Simulation summary

With HSE06 with spin-orbit coupling, we obtain for Cs3Bi [Fm-3m] a direct–fundamental bandgap difference ΔEg in HSE06 with SOC of 0.44 eV.